First-principles data

Crystal, Space group, System, Method, Remark, Result
"hydroxylated (101) surface of α-cristobalite SiO2, 4.9 OH nm⁻², all single silanols", -, "reaction O-Hf(NEt2)3* + NH3 → O-Hf(NH2)(NEt2)2* + HNEt2 (co-reactant's ligand exchange; following O-H* + Hf(NEt2)4 → O-Hf(NEt2)3* + HNEt2; the grafted Hf is bonded to one O and one OH of the surface), periodic surface cell, 1.63 nm²", transition-state theory on rev-vdW-DF2//r2SCAN+rVV10, r2SCAN+rVV10 missed its lab check on barriers; a higher saddle may lie on the way; a lower path may exist, log10 of the rate in s⁻¹ per unoccupied site for gas-phase reactant at 1 Torr crossing the barrier at 100 °C -3.8; log10 of the rate in s⁻¹ per unoccupied site for gas-phase reactant at 1 Torr crossing the barrier at 200 °C -2.6; log10 of the rate in s⁻¹ per unoccupied site for gas-phase reactant at 1 Torr crossing the barrier at 300 °C -1.8; log10 of the rate in s⁻¹ per unoccupied site for gas-phase reactant at 1 Torr crossing the barrier at 400 °C -1.2; log10 of the rate coefficient in s⁻¹ for crossing the barrier out of the adsorbed state at 100 °C -0.9; log10 of the rate coefficient in s⁻¹ for crossing the barrier out of the adsorbed state at 200 °C 2.0
3C-SiC, #216, "W-on-C substitution (W_C), defect charge +4, off-center W resembling an interstitial next to a vacancy, scattering by free carriers excluded, 1e20 defects per cm³", PBEsol (partly with r2SCAN force constants) + T-matrix and Boltzmann transport, the same calculation in r2SCAN missed its lab check on dopants that give free carriers; the defect's scattering is probably a little low, average inverse relaxation time for phonon-defect scattering at 2 THz (force-constant change ΔK only) 2.0 ns⁻¹; average inverse relaxation time for phonon-defect scattering at 3 THz (force-constant change ΔK only) 22 ns⁻¹; average inverse relaxation time for phonon-defect scattering at 4 THz (force-constant change ΔK only) 260 ns⁻¹; average inverse relaxation time for phonon-defect scattering at 6 THz (force-constant change ΔK only) 110 ns⁻¹; average inverse relaxation time for phonon-defect scattering at 8 THz (force-constant change ΔK only) 210 ns⁻¹; average inverse relaxation time for phonon-defect scattering at 12 THz (force-constant change ΔK only) 250 ns⁻¹
Si2N2O, Cmc21, "B on Si's site next to interstitial H, charge +1, spin 1/2, about C1 symmetry, nucleus: N with 1 B at 1.64 Å and 2 Si at 1.80 to 1.82 Å, with the most spin", DD-PBE0 on HSE06 geometries, -, isotropic ¹⁴N hfcc 32.2 MHz; axial part b of the ¹⁴N hyperfine interaction (A∥ = a_iso + 2b) 39.0 MHz; ¹⁴N NQCC 4.04 MHz; Voronoi atomic spin population ρ 0.816 electrons
fluorite-type CoSi2, Fm-3m, Ru on Co's site, RPBE, not checked against measurements, "trace of the relaxation volume tensor 7.1 Å³; dE_f/dε for biaxial strain in the (001) plane, tension positive -57 meV/%; ∂E_form/∂ε for [100] uniaxial loading with free lateral relaxation, tensile strain positive -18 meV/%"
OH(a) → H(a) + O(a) step on a hexagonal MoSi2(10-11) slab terminated by Si, -, -, harmonic transition-state theory on RPBE//rev-vdW-DF2, -, log10 k_fwd (s⁻¹) at 200 °C 5.0; log10 k_fwd (s⁻¹) at 300 °C 6.4; log10 k_fwd (s⁻¹) at 400 °C 7.4; log10 of the backward rate constant in site⁻¹ s⁻¹ at 300 °C and unit coverages 2.9
"2D NbOBr2 (monolayer, NbOI2 prototype)", -, "in a form with the cell's two metals shifted opposite ways, on the polar form's lattice", DFT-r2SCAN, not checked against measurements, energy relative to the polar phase 8.66 meV per 8-atom cell
free-standing (110) slab of polar orthorhombic (Pca21) ZrO2 with 8 cation layers, -, "c-axis polarization, substitution of 2 F for one O on both sides of the slab (1 per side, cell area 37 Å²)", r2SCAN+rVV10, not checked against measurements; the k-mesh can miss a band edge, mean ionization potential (IP) of the top and bottom surfaces 8.14 eV; Eea averaged over the two sides 3.77 eV; theoretical band gap Eg (counting any surface states) 4.35 eV
amorphous InGaZnO4, -, "O atom (bonded to 1 In, 1 Ga and 2 Zn; 3.44 Å from the defect) at an O vacancy holding one H (charge -1; as H on metal; the missing O was bonded to 1 In, 1 Ga and 1 Zn; nearest metals Ga at 1.8 Å, Zn at 2.1 Å, In at 2.6 Å, Zn at 2.7 Å and Zn at 3.3 Å)", LAK on r2SCAN geometries, "such values missed their lab check; a learned potential made the glass; it may ionize in a larger cell; metals trap two of the electrons, and in HSE06 such forms are almost never as stable as charge +1; includes a lasting rearrangement of the glass", ¹⁷O quadrupole coupling C_Q (eQV_zz/h) -1.06 MHz